crystal; space group; case; method; remark; result; expt.
orthorhombic (Pca2_1) Hf₀.₅Zr₀.₅O₂(001) ferroelectric capacitor with Mo(110) electrodes at zero bias; -; 8 cation planes thick, ordered alloy, bcc Mo strained to fit the film, abrupt single-domain model, polarization counted from cubic fluorite, with Y in place of all the outermost cations and 1/2 O removed for each outermost cation at its top interface, polarized toward the top interface, at the interface that the polarization points away from; r²SCAN+rVV10; not checked against measurements; "number of contacts from film O to electrode Mo, normalized by interface area 18.9 per nm²; minimum d(O–Mo) across the interface (film O, electrode Mo) 2.08 Å; mean separation of film O and electrode Mo atoms in contact across the interface 2.19 Å; number of contacts from film Zr to electrode Mo, normalized by interface area 13.9 per nm²; minimum d(Zr–Mo) across the interface (film Zr, electrode Mo) 2.93 Å; mean separation of film Zr and electrode Mo atoms in contact across the interface 3.39 Å"; -
unsupported 8-cation-layer ZrO₂ (011) slab cleaved from the monoclinic P21/c phase; -; adsorbate density 3 H₂O/38 Å² on each face; r²SCAN+rVV10; not checked against measurements; "average surface M–O_3c bond length 2.09 Å; average Bader charge of surface O_3c -1.30 e; ⟨M–OH⟩ bond length for surface OH on 1 metal center 2.11 Å; mean net Bader charge of OH attached to 1 cation at the surface -0.70 e; mean cation–OH bond distance for 2-fold coordinated OH at the surface 2.17 Å; average Bader charge of surface OH bonded to 2 cations -0.70 e"; -
NiSi (nickel monosilicide); Pnma; (110) surface plane, outer planes as cut: Ni2/Si/Si/Ni at depths of 0.0/0.5/0.9/1.4 Å, axes: 5.2 × 3.4 × 5.6 Å; r²SCAN+rVV10//rev-vdW-DF2; not checked against measurements; vacuum work function 4.6 eV; NiSi (Pnma): work function = 4.84 eV
a free-standing (110) film of 6 cation layers cut from tetragonal (P42/nmc) Hf0.5Zr0.5O2; -; indexed on a 3.6 × 3.6 × 5.2 Å cell, Hf and Zr in alternate planes, with 1 × (O replaced by NH) on each face per 26 Å² cell; one-shot HSE06 on r²SCAN+rVV10 orbitals and geometries; "not checked against measurements; it may have no barrier to the lower form; sensitive to the arrangement of H; only metastable; the k-mesh can miss a band edge"; "two-surface average ionization energy (IE) 6.33 eV; mean electron affinity of the two faces 2.25 eV; computed energy gap (counting any surface states) 4.1 eV"; -